amorphous HfO2 with 6.7 OH per nm², then with OH replaced by Br at 6.7 per nm², recoil ejection of HfBr3 from the surface, kick along the outward normal to the group HfBr3 as a whole with ligands that it shared with its neighbours, which has 2 Hf-O and 1 Br-Hf bonds to the surface and whose Hf lies 2.07 Å below the highest atom, 1.19 nm² cell at 0 K, one trajectory after a recoil of 10.58 eV
functional: r2SCAN molecular dynamics
remark: a learned potential made the glass
PE gain (t = 26.04 fs): 1.39 eV
PE gain (t = 50.04 fs): 2.63 eV
PE gain (t = 80.04 fs): 3.91 eV
PE gain (t = 113.04 fs): 4.98 eV
PE gain (t = 149.04 fs): 5.67 eV
PE gain (t = 191.04 fs): 6.57 eV